DFT results

We ran HSE06@PBE on the (010) facet of Ta₂O₅ (space group Cmmm) (6.5-Å-thick slab) and found that its calculated E_gap is 3.79 eV. When Ta2O5 (phase not stated) is measured, the band gap is 4.0 eV (n-type).

When the (110) facet of AuCu I (10.0-Å-thick slab) is calculated with RPBE (remark: doubtful: it includes the strain energy of another functional's geometry), the surface formation energy is 1.17 J/m2.

We ran PBE+D3(BJ) on Cd2I3Cl (space group R-3m) and found that its formation energy is -0.95 eV per atom.

When a two-dimensional crystal of SiGe₅P₆ is calculated with r2SCAN (remark: doubtful: the result may have an error that comes from the set-up or the analysis), the electron affinity (EA) is 4.07 eV.

We ran PBE on the (11-20) surface of Ru2NiCu (space group R-3m) (7.8 Å film) and found that its calculated E_gap is 0.00 eV.

We ran SevenNet-0 (machine-learned potential) on the (100) facet of ordered NiGe₀.₅Si₀.₅ (space group Pmn2₁) (6.7-Å-thick slab) and found that its surface formation energy is 1.27 J/m2.

We ran PBEsol on a substitutional Fe impurity at the Ru site in B2 RuAl (space group Pm-3m) (substituted fraction x = 1/16) and found that its density of states within about 0.4 eV of the Fermi energy is 0.716 states/eV per atom, its spin polarisation near the Fermi level is -9.98 %, its net magnetic moment of the simulation cell (spin only) is 3.278 μB and its maximum site-projected spin moment is 2.254 μB.

When the (100) facet of ordered Ge₀.₇₅Si₀.₂₅ (space group P-4m2) (slab thickness 5.9 Å, H-passivated) is calculated with HSE03, the calculated E_gap is 1.98 eV.

We ran HSE06@PBE on a sheet of Mo3Se2S4 (space group P1) (2 layers) and found that its calculated E_gap is 1.69 eV.

When ordered Hf₀.₂Ti₀.₂Zr₀.₆N (space group Imm2) is calculated with PBEsol, the density of states within about 0.4 eV of the Fermi energy is 0.348 states/eV per atom and the enthalpy of mixing ΔH_mix from the Immm end members Hf₂Zr₃N₅ and Ti₂Zr₃N₅ is 3.194 meV per atom.

When a neutral Ga vacancy (site 1 of 3) in Ga3AlO6 (space group R3) (40-atom cell, from the pure elements) is calculated with LDA (remark: doubtful: it includes the strain energy of another functional's geometry), the E_f is 9.25 eV.

We ran PBE on the (100) facet of W₂Mo (space group C2/m) (19.1-Å-thick slab) and found that its surface formation energy is 3.64 J/m2.

We ran PBE on a neutral Cr-on-Mo antisite in MoCr2Si6 (space group C222) (36-atom cell, from the pure elements) and found that its E_f is 0.24 eV.

We ran rVV10 on a substitutional Nb impurity at the W site in ordered W₀.₅Mo₀.₅S₂ (space group P-3m1) (substituted fraction x = 1/6) and found that its length of lattice vector a is 3.231 angstrom, its unit-cell parameter c is 24.76 angstrom, its avg. dopant–NN distance (6 neighbors) is 2.476 angstrom and its relative change in volume per atom is 0.443 %.

We ran PET-OMat-S+D3(BJ) (machine-learned potential) on ordered Cd₀.₅Zn₀.₅Se₀.₂₅S₀.₇₅ (space group Fmm2) and found that its cell volume per atom is 23.0 Å³/atom.

We ran PBE on the (110) surface of Co2FeSi (space group Fm-3m) (6.0 Å film) and found that its net spin moment is 1.21 μ_B/atom.

We ran r2SCAN on BaFe₂PAs (space group I4mm) and found that its length of lattice vector a is 3.847 angstrom and its unit-cell parameter c is 12.56 angstrom.

We ran PBE on AgCuBr₂ (space group R3m) and found that its elastic constant C13 is 28.13 GPa, its elastic constant C33 is 58.02 GPa, its elastic constant C44 is 5.63 GPa, its Hill-averaged Poisson ratio is 0.403, its longitudinal sound velocity vl (polycrystalline) is 2.895 km s⁻¹ and its vt (polycrystal) is 1.168 km s⁻¹.

We ran LDA on the (110) surface of B2 ZrRu (space group Pm-3m) (9.1 Å film) (remark: doubtful: it includes the strain energy of another functional's geometry) and found that its surface formation energy is 2.45 J/m2.

When LuAsS₄ (space group I4₁/amd) is calculated with r2SCAN, the cell volume per atom is 23.8 Å³/atom.

When neutral antisite In on the As sublattice in ordered In₀.₅Ga₀.₅P₀.₇₅As₀.₂₅ (space group R3m) (32-atom simulation cell) is calculated with r2SCAN (remark: doubtful), the net magnetic moment of the simulation cell (spin only) is 0.223 μB and the maximum site-projected spin moment is 0.040 μB.

When the (100) facet of HfW (space group Cmmm) (8.3-Å-thick slab) is calculated with PBE, the vacuum work function is 3.63 eV.

When a neutral Si-on-C antisite (next to 4 Si) in WSiC2 (space group P3m1) (32-atom cell) is calculated with revTPSS, the density of states within about 0.4 eV of the Fermi energy is 0.311 states/eV per atom.

When a two-dimensional crystal of ordered ZrTe₀.₂₅S₀.₇₅Se is calculated with HSE06 (remark: doubtful), the valence band maximum below the vacuum level is 6.10 eV.

We ran PBEsol on Cd3Hg3Se2STe3 (space group Cm) and found that its average distance d_avg from Se to the 4 nearest atoms is 2.688 angstrom and its average distance d_avg from S to the 4 nearest atoms is 2.582 angstrom.

When a two-dimensional crystal of VSSe (space group P3m1) (3L) is calculated with RPBE, the calculated E_gap is 0.00 eV.

We ran LDA on ZrTi₂N₃ (space group C2/c) and found that its formation energy is -2.37 eV per atom.

When the (100) facet of ordered Si₀.₅Ge₀.₅ (space group Pmma) (slab thickness 5.9 Å, H-passivated) is calculated with HSE06@PBE, the electron affinity (EA) is 2.91 eV.

When a substitutional Pt impurity at the Co site (site 1 of 2) in TaWCo₆ (space group P-6m2) (5.56% Pt doping) is calculated with PBEsol, the density of states within about 0.4 eV of the Fermi energy is 0.879 states/eV per atom, the spin polarisation near the Fermi level is -5.38 %, the net magnetic moment of the simulation cell (spin only) is 3.28 μB and the maximum site-projected spin moment is 0.264 μB.

We ran PET-OMAD-S (machine-learned potential) on In3AlN4 (space group Pm) and found that its bulk modulus B is 145 GPa.

When a substitutional La impurity at the Ca site (8-fold site) in Ca₂SrMgSi₂ (space group P2₁/c) (substituted fraction x = 1/8) is calculated with PBE, the substitution energy is -0.10 eV.

We ran RPBE on epsilon-TaN (space group P-62m) and found that its density of states within about 0.4 eV of the Fermi energy is 0.114 states/eV per atom.